[B3LYP-D4/C-PCM with no outer waters] [MoO2(C4H3O5)(OH)]2- in aqueous media, distorted octahedral, singlet, ligand bound by 1 alcohol O and 2 carboxyl O; ligand, in any protonation state: L-malate: bond length from Mo to the ligand's alcohol O = 1.943 Å, shortest bond length from Mo to the ligand's carboxyl O = 2.281 Å, longest bond length from Mo to the ligand's carboxyl O = 2.287 Å, bond length from Mo to oxo = 1.723 Å, bond length from Mo to hydroxide = 1.936 Å